Formula	Symmetry	Method	Volume [Å³/atom]
Ba8Ca8Mo7PoF56	P1	r2SCAN+U	15.3